First-principles data

| formula | symmetry | system | functional | remark | result |
|---|---|---|---|---|---|
| Ge<sub>2</sub>N<sub>4</sub>O<sub>2</sub>PbSi | P1, #1 | - | PBEsol+D3(BJ) | - | hole eff. mass (directional harmonic avg.) 1.720 mₑ |
| BiSSbTe<sub>2</sub> | Cm, #8 | - | LAK | - | hole eff. mass (directional harmonic avg.) 0.489 mₑ |
| Al<sub>3</sub>GaIn<sub>2</sub>N<sub>3</sub>P<sub>3</sub> | Cm, #8 | - | DFT (PBE) | - | hole eff. mass (directional harmonic avg.) 0.443 mₑ; mixing energy relative to In<sub>2</sub>GaAl<sub>3</sub>N<sub>6</sub> and In<sub>2</sub>GaAl<sub>3</sub>P<sub>6</sub> in the P31m structure 87.57 meV/atom |
| Sn2S3Se | Pm | - | DFT (LDA) | doubtful | hole eff. mass (directional harmonic avg.) 0.710 mₑ |
| Al<sub>3</sub>As<sub>4</sub>Ga | Cc, #9 | - | DFT (PBEsol) | - | hole eff. mass (directional harmonic avg.) 0.190 mₑ |
| Y2AlInN4 | Pmm2 | - | DFT (r2SCAN) | doubtful | hole eff. mass (directional harmonic avg.) 0.549 mₑ |
| Be<sub>2</sub>BrCl<sub>3</sub> | Cm, #8 | - | rev-vdW-DF2 | - | hole eff. mass (directional harmonic avg.) 3.321 mₑ; G<sub>Hill</sub> 7.61 GPa; VRH Young's modulus 19.04 GPa; largest normal-mode wavenumber at the simulation cell's Brillouin-zone center 658.3 cm^-1; mixing energy relative to BeBr<sub>2</sub> and BeCl<sub>2</sub> in the Ibam structure 2.785 meV/atom; ν<sub>H</sub> 0.251 |
| Cd<sub>2</sub>Ga<sub>3</sub>InS<sub>8</sub> | C2, #5 | - | r2SCAN+D3(BJ) | - | hole eff. mass (directional harmonic avg.) 0.622 mₑ |
| AlGa<sub>4</sub>P<sub>5</sub> | Imm2, #44 | - | DFT (PBE) | - | hole eff. mass (directional harmonic avg.) 0.229 mₑ; G<sub>Hill</sub> 50.28 GPa; VRH Young's modulus 124.1 GPa; ν<sub>H</sub> 0.234; calculated Vickers hardness (empirical relation) 7.593 GPa |
| Al<sub>2</sub>Ga<sub>2</sub>PSb<sub>3</sub> | Amm2, #38 | - | DFT (r2SCAN) | - | hole eff. mass (directional harmonic avg.) 0.152 mₑ |
| 3R-molybdenum disulphide | R3m, #160 | sheet, 5L | PBE+D3(BJ) | - | hole eff. mass (directional harmonic avg.) 0.687 mₑ |
| AlCu<sub>2</sub>InO<sub>4</sub> | C2/m, #12 | - | DFT (PBE) | doubtful | hole eff. mass (directional harmonic avg.) 3.006 mₑ |
| B<sub>4</sub>N<sub>3</sub>P | P-43m, #215 | - | DFT (PBEsol) | - | hole eff. mass (directional harmonic avg.) 0.412 mₑ; G<sub>Hill</sub> 267.4 GPa; VRH Young's modulus 613.5 GPa; largest normal-mode wavenumber at the simulation cell's Brillouin-zone center 1160 cm^-1; mixing energy relative to BN and BP in the F-43m structure 485.9 meV/atom |
| SnSi4C5 | Cm | - | optB88-vdW | - | hole eff. mass (directional harmonic avg.) 0.627 mₑ |
| Ge<sub>2</sub>HfO<sub>16</sub>Si<sub>2</sub>Sn<sub>3</sub> | Pmm2, #25 | - | mBJ | - | hole eff. mass (directional harmonic avg.) 1.870 mₑ |
| As<sub>3</sub>Ga<sub>4</sub>N | I-42m, #121 | - | DFT (r2SCAN) | doubtful: the gap is so narrow that the bands may be inverted | hole eff. mass (directional harmonic avg.) 0.079 mₑ |
| Bi<sub>2</sub>GeTe<sub>4</sub> | R3m, #160 | - | rSCAN | - | hole eff. mass (directional harmonic avg.) 0.387 mₑ |
| AsNb<sub>2</sub>O<sub>8</sub>Sb | Pm, #6 | - | PBE+D3(BJ) | - | hole eff. mass (directional harmonic avg.) 1.829 mₑ |
| Hf2TiSnO8 | P2 | - | DFT (PBE) | doubtful | hole eff. mass (directional harmonic avg.) 4.118 mₑ |
| AlInO<sub>3</sub> | R3c, #161 | - | DFT (r2SCAN) | - | hole eff. mass (directional harmonic avg.) 2.736 mₑ |
| Ge8S4Te3Se | Cm | - | DFT (LDA) | - | hole eff. mass (directional harmonic avg.) 0.236 mₑ |
| InGaS2 | P63mc | - | DFT (LDA) | - | hole eff. mass (directional harmonic avg.) 0.241 mₑ |
| HfS<sub>5</sub>SeZr | Pm, #6 | - | PBE+D3(BJ) | - | hole eff. mass (directional harmonic avg.) 0.620 mₑ |
| Al<sub>2</sub>InN<sub>3</sub> | Cm, #8 | - | DFT (PBE) | - | hole eff. mass (directional harmonic avg.) 0.563 mₑ |